Computed values

Calculations on a (110) slab of MgZrNi2 [Fm-3m] (film thickness 4.4 Å) with r2SCAN meta-GGA yield a density of states within about 0.2 eV of the Fermi level of 0.893 states/eV per atom.
With HSE06 hybrid DFT, we obtain for Ag8Ge [C2/m] a calculated band gap of 0.00 eV.
Calculations on CaAu2AgAl2 [P-3m1] with rMS-RPBEl (remark: doubtful: it includes the strain energy of another functional's geometry) yield a formation energy of -0.58 eV/atom.
With DFT (PBEsol), we obtain for a sulfur-for-selenium substitution (S_Se) in RbCo2Se2 [I4/mmm] (1/10 substitution) a lattice constant a of 3.806 Å, a lattice constant c of 13.54 Å, a mean distance from the doped site to its 4 nearest neighbours of 2.159 Å and a change in volume per atom of -1.020 %.